* initially unpassivated RuAl(110) with nitrogen adsorbed to an areal density of 16.0 atoms/nm², cell area 1.00 nm²: r2SCAN+rVV10 (remark: a rebuilt layer, which a real surface needn't reach; from a provisional projection; r2SCAN+rVV10's magnetism here may be an artefact) ICOHP_avg,before of retained Al–Ru back bonds for surface Al that ends up bonded to 1 added N -1.71 eV, mean ICOHP of the intact Al–Ru back bonds after modification, for surface Al bonded to 1 added N -1.51 eV